[LDA] MgZn3Se4 [R3m]: energy of formation = -0.79 eV/atom